Simulation summary

Task: estimate the r2SCAN+rVV10 result for BaLaAgSe3 [Pnma].
Answer: principal EFG component V_zz at the La site 3.47 ×10²¹ V/m², EFG asymmetry parameter η at the La site 0.10, absolute value of eQV_zz/h at the lanthanum nucleus 17.3 MHz and highest-frequency La NQR line 3.70 MHz

Task: estimate the r²SCAN result for MnNi3Zn4 [Immm].
Answer: principal EFG component V_zz at the Mn site -2.00 ×10²¹ V/m², EFG asymmetry parameter η at the Mn site 0.73, absolute value of eQV_zz/h at the manganese nucleus 16.0 MHz and highest-frequency Mn NQR line 4.42 MHz